Calculated properties

r2SCAN molecular dynamics gives one impact of a neutral 50 eV Ar atom on bare TiN(100) slab (at normal incidence, aim 0.1 Å from the highest Ti, passing 0.10 Å from Ti at depth 0.2 Å and 0.10 Å from N at depth 2.2 Å, slab at T = 0 K, depths relative to the highest host atom (positive below, negative above)) (remark: one trajectory, not a mean) a potential energy gained by the system at time 147 fs of 28.04 eV and a potential energy gained by the system at time 353 fs of 20.52 eV.

r2SCAN molecular dynamics predicts that the recoil ejection of Si(OH)2 from the surface of α-quartz SiO2(0001), bare surface closed by siloxane (Si–O–Si) bridges, with HF added at 4.9 per nm² (individual trajectory after a 19.47 eV surface-normal kick toward the vacuum on Si(OH)2 as a whole, linked to the slab by 2 Si–O bonds, its Si located 1.32 Å below the uppermost atom, 1.44 nm² cell at 0 K) has a potential energy gained by the system at time 6.94 fs of 2.46 eV, a potential energy gained by the system at time 14.11 fs of 5.58 eV, a potential energy gained by the system at time 23.1 fs of 8.61 eV, a potential energy gained by the system at time 34.56 fs of 11.34 eV, a potential energy gained by the system at time 54.28 fs of 11.52 eV and a potential energy gained by the system at time 81.61 fs of 13.59 eV.

r2SCAN molecular dynamics predicts that the recoil ejection of SiCl from the surface of Si0.5Ge0.5(100)-(2×1), with one H on each dimer atom, then modified (H replaced by Cl: 0.8 per nm²) (kick along the outward normal to the group SiCl as a whole, which has 3 Si-Ge bonds to the surface and whose Si lies 1.94 Å below the highest atom, 1.22 nm² cell at 0 K, one trajectory after a recoil of 8.045 eV) has a potential energy gained by the system at time 10.32 fs of 0.87 eV, a potential energy gained by the system at time 23.74 fs of 2.80 eV, a potential energy gained by the system at time 36.56 fs of 4.22 eV, a potential energy gained by the system at time 54.16 fs of 5.16 eV, a potential energy gained by the system at time 73.96 fs of 5.51 eV and a potential energy gained by the system at time 98.16 fs of 5.78 eV.

r2SCAN molecular dynamics predicts that one impact of a neutral 25 eV He atom on pristine W(100) (θ = 0° from the surface normal, impact parameters b_1 = 1.86 Å and b_2 = 1.91 Å (both top-layer W), T_slab = 0 K, depth = 0 at the topmost host atom, negative above) (remark: one trajectory, not a mean) has a potential energy gained by the system at time 0.4 fs of 0.06 eV, a potential energy gained by the system at time 2.3 fs of 0.22 eV, a potential energy gained by the system at time 4.1 fs of 0.60 eV, a potential energy gained by the system at time 6 fs of 1.38 eV, a potential energy gained by the system at time 8 fs of 2.94 eV and a potential energy gained by the system at time 10 fs of 5.45 eV.

r2SCAN molecular dynamics gives the recoil ejection of Cl from the surface of rearranged form of bare monoclinic HfO2(001), then modified (O replaced by 2 Cl: 0.9 per nm²) (kick along the outward normal to the Cl atom, which has 1 Cl-Hf bond to the surface and is outermost, 1.06 nm² cell at 0 K, one trajectory after a recoil of 6.837 eV) (remark: the fragment may still share charge with the slab where its flight was stopped) a potential energy gained by the system at time 82.98 fs of 4.94 eV.

r2SCAN molecular dynamics gives one impact of a neutral 25 eV H atom on monolayer of WS2 (incident along the normal, on a line that passes 0.49 Å from S at the top and 1.42 Å from W 1.6 Å below the top, slab at 0 K, depths below the host's highest atom, negative above it) (remark: the pseudopotentials make the closest collision's repulsion too low; one trajectory, not a mean) a potential energy gained by the system at time 6.1 fs of 0.97 eV, a potential energy gained by the system at time 7.4 fs of 23.14 eV, a potential energy gained by the system at time 12.5 fs of 2.11 eV, a potential energy gained by the system at time 19.3 fs of 3.68 eV, a potential energy gained by the system at time 26.6 fs of 6.29 eV and a potential energy gained by the system at time 32.6 fs of 7.44 eV.

r2SCAN molecular dynamics predicts that one impact of a neutral 25 eV N atom on clean Si(100) surface with the p(2×2) buckled-dimer reconstruction (normal incidence, impact parameters 1.79 Å to top-layer Si and 0.84 Å to Si at depth 1.4 Å, slab at 0 K, depth measured from the topmost host atom, positive inward) (remark: one trajectory, not a mean) has a potential energy gained by the system at time 20.1 fs of 6.65 eV, a potential energy gained by the system at time 20.7 fs of 6.18 eV, a potential energy gained by the system at time 37.9 fs of 3.73 eV, a potential energy gained by the system at time 80 fs of 13.47 eV, a potential energy gained by the system at time 183.1 fs of 13.92 eV and a potential energy gained by the system at time 318.1 fs of 11.00 eV.

r2SCAN molecular dynamics gives the recoil ejection of O from the surface of rearranged form of amorphous Al2O3 with F (kick along the outward normal to the O atom, which has 3 O-Al bonds to the surface and lies 1.41 Å below the highest atom, 1.11 nm² cell at 0 K, one trajectory after a recoil of 12.66 eV) (remark: a learned potential made the glass) a potential energy gained by the system at time 4.42 fs of 1.16 eV, a potential energy gained by the system at time 9.28 fs of 4.25 eV, a potential energy gained by the system at time 14.21 fs of 7.10 eV, a potential energy gained by the system at time 22.33 fs of 9.13 eV, a potential energy gained by the system at time 32.73 fs of 9.94 eV and a potential energy gained by the system at time 44.97 fs of 10.73 eV.